formula  symmetry  functional  result
Ag4ZnIn  C2/m  r2SCAN meta-GGA  Ag 4d projected DOS at the Fermi level (states/eV per Ag atom) 0.035; Zn 3d projected DOS at the Fermi level (states/eV per Zn atom) 0.005; In 5s projected DOS at the Fermi level (states/eV per In atom) 0.087; In 5p projected DOS at the Fermi level (states/eV per In atom) 0.40
CuPtMg2  P4/mmm, no. 123  r2SCAN meta-GGA  Pt 5d projected DOS at the Fermi level (states/eV per Pt atom) 0.28; Cu 3d projected DOS at the Fermi level (states/eV per Cu atom) 0.057
Hg2Rh  P4/mmm, no. 123  r2SCAN meta-GGA  Rh 4d projected DOS at the Fermi level (states/eV per Rh atom) 0.53; Hg 5d projected DOS at the Fermi level (states/eV per Hg atom) 0.022
Ta3TiSc3N8  R-3m, no. 166  r2SCAN meta-GGA  Sc 3d projected DOS at the Fermi level (states/eV per Sc atom) 0.21; Ti 3d projected DOS at the Fermi level (states/eV per Ti atom) 0.51; Ta 5d projected DOS at the Fermi level (states/eV per Ta atom) 0.50; N 2p projected DOS at the Fermi level (states/eV per N atom) 0.094
Sc3Sn5  Fddd  r2SCAN meta-GGA  Sc 3d projected DOS at the Fermi level (states/eV per Sc atom) 0.70; Sn 5s projected DOS at the Fermi level (states/eV per Sn atom) 0.053; Sn 5p projected DOS at the Fermi level (states/eV per Sn atom) 0.22
RhTe2S6  C2/m, no. 12  r2SCAN+rVV10  Rh 4d projected DOS at the Fermi level (states/eV per Rh atom) 0.18; Te 5s projected DOS at the Fermi level (states/eV per Te atom) 0.080; Te 5p projected DOS at the Fermi level (states/eV per Te atom) 0.030; S 3p projected DOS at the Fermi level (states/eV per S atom) 0.17
La6GaGe2  Immm  r2SCAN meta-GGA  La 5d projected DOS at the Fermi level (states/eV per La atom) 0.74; La 4f projected DOS at the Fermi level (states/eV per La atom) 0.068; Ga 4s projected DOS at the Fermi level (states/eV per Ga atom) 0.022; Ga 4p projected DOS at the Fermi level (states/eV per Ga atom) 0.22; Ge 4s projected DOS at the Fermi level (states/eV per Ge atom) 0.006; Ge 4p projected DOS at the Fermi level (states/eV per Ge atom) 0.12
GaTa4P  P4/mcc, no. 124  r2SCAN meta-GGA  Ta 5d projected DOS at the Fermi level (states/eV per Ta atom) 0.61; Ga 4s projected DOS at the Fermi level (states/eV per Ga atom) 0.006; Ga 4p projected DOS at the Fermi level (states/eV per Ga atom) 0.080; P 3p projected DOS at the Fermi level (states/eV per P atom) 0.045
Pt2Pd3Fe3  Pmmm, no. 47  r2SCAN meta-GGA  Fe 3d projected DOS at the Fermi level (states/eV per Fe atom) 0.68; Pd 4d projected DOS at the Fermi level (states/eV per Pd atom) 0.26; Pt 5d projected DOS at the Fermi level (states/eV per Pt atom) 0.23
V2CTe2  R-3m  r2SCAN+rVV10  V 3d projected DOS at the Fermi level (states/eV per V atom) 0.79; C 2p projected DOS at the Fermi level (states/eV per C atom) 0.036; Te 5s projected DOS at the Fermi level (states/eV per Te atom) 0.007; Te 5p projected DOS at the Fermi level (states/eV per Te atom) 0.21
Rh2VNb  P4/mmm, no. 123  r2SCAN meta-GGA  Nb 4d projected DOS at the Fermi level (states/eV per Nb atom) 0.77; V 3d projected DOS at the Fermi level (states/eV per V atom) 1.16; Rh 4d projected DOS at the Fermi level (states/eV per Rh atom) 0.36
Zn4Cu2Ti  Cmmm, no. 65  r2SCAN meta-GGA  Ti 3d projected DOS at the Fermi level (states/eV per Ti atom) 0.99; Cu 3d projected DOS at the Fermi level (states/eV per Cu atom) 0.076; Zn 3d projected DOS at the Fermi level (states/eV per Zn atom) 0.006
Pt9MnTi2  P4/mmm, no. 123  r2SCAN meta-GGA  Ti 3d projected DOS at the Fermi level (states/eV per Ti atom) 0.26; Mn 3d projected DOS at the Fermi level (states/eV per Mn atom) 0.16; Pt 5d projected DOS at the Fermi level (states/eV per Pt atom) 0.64
Al2NbZr  Pnma, no. 62  r2SCAN meta-GGA  Zr 4d projected DOS at the Fermi level (states/eV per Zr atom) 0.60; Nb 4d projected DOS at the Fermi level (states/eV per Nb atom) 0.72; Al 3p projected DOS at the Fermi level (states/eV per Al atom) 0.18
Ga3AgMg2  Fmmm, no. 69  r2SCAN meta-GGA  Ag 4d projected DOS at the Fermi level (states/eV per Ag atom) 0.063; Ga 4s projected DOS at the Fermi level (states/eV per Ga atom) 0.093; Ga 4p projected DOS at the Fermi level (states/eV per Ga atom) 0.39
LaY3Ni2  C2/m  r2SCAN meta-GGA  La 5d projected DOS at the Fermi level (states/eV per La atom) 0.97; La 4f projected DOS at the Fermi level (states/eV per La atom) 0.083; Y 4d projected DOS at the Fermi level (states/eV per Y atom) 0.96; Ni 3d projected DOS at the Fermi level (states/eV per Ni atom) 0.34
La8SiAs3Te4  R-3m, no. 166  r2SCAN+rVV10  La 5d projected DOS at the Fermi level (states/eV per La atom) 0.64; La 4f projected DOS at the Fermi level (states/eV per La atom) 0.087; Si 3p projected DOS at the Fermi level (states/eV per Si atom) 0.12; As 4s projected DOS at the Fermi level (states/eV per As atom) 0.002; As 4p projected DOS at the Fermi level (states/eV per As atom) 0.063; Te 5s projected DOS at the Fermi level (states/eV per Te atom) 0.002
Y7Pd2Se2  Imm2  r2SCAN meta-GGA  Y 4d projected DOS at the Fermi level (states/eV per Y atom) 0.80; Pd 4d projected DOS at the Fermi level (states/eV per Pd atom) 0.12; Se 4p projected DOS at the Fermi level (states/eV per Se atom) 0.050
GaMoTi3  C2/m, no. 12  r2SCAN meta-GGA  Ti 3d projected DOS at the Fermi level (states/eV per Ti atom) 0.89; Mo 4d projected DOS at the Fermi level (states/eV per Mo atom) 0.38; Ga 4s projected DOS at the Fermi level (states/eV per Ga atom) 0.025; Ga 4p projected DOS at the Fermi level (states/eV per Ga atom) 0.24
ordered Mg0.5Zn0.5Cu2  F-43m, no. 216  r2SCAN meta-GGA  Cu 3d projected DOS at the Fermi level (states/eV per Cu atom) 0.11; Zn 3d projected DOS at the Fermi level (states/eV per Zn atom) 0.005
Zr3Ni2AuZn3  P-62m  r2SCAN meta-GGA  Zr 4d projected DOS at the Fermi level (states/eV per Zr atom) 0.88; Ni 3d projected DOS at the Fermi level (states/eV per Ni atom) 0.35; Au 5d projected DOS at the Fermi level (states/eV per Au atom) 0.066; Zn 3d projected DOS at the Fermi level (states/eV per Zn atom) 0.009
orthorhombic Mn2B  Fddd  r2SCAN meta-GGA  Mn 3d projected DOS at the Fermi level (states/eV per Mn atom) 0.30; B 2p projected DOS at the Fermi level (states/eV per B atom) 0.044
Pt6CrTi  P4/mmm, no. 123  r2SCAN meta-GGA  Ti 3d projected DOS at the Fermi level (states/eV per Ti atom) 0.26; Cr 3d projected DOS at the Fermi level (states/eV per Cr atom) 1.14; Pt 5d projected DOS at the Fermi level (states/eV per Pt atom) 0.80
SnSb3  Pmm2, no. 25  r2SCAN+rVV10  Sn 5s projected DOS at the Fermi level (states/eV per Sn atom) 0.16; Sn 5p projected DOS at the Fermi level (states/eV per Sn atom) 0.38; Sb 5s projected DOS at the Fermi level (states/eV per Sb atom) 0.044; Sb 5p projected DOS at the Fermi level (states/eV per Sb atom) 0.34